Q: What does r2SCAN+rVV10 give for Ag1 Cu2 S2 Tl1 in C2/m, No. 12?
A: The ΔE_f is -0.3 eV per atom.

Task: estimate the r2SCAN meta-GGA result for As4 Co3 Hf4 in P-43m, No. 215 (without spin polarization).
Answer: ΔE_f -0.9 eV per atom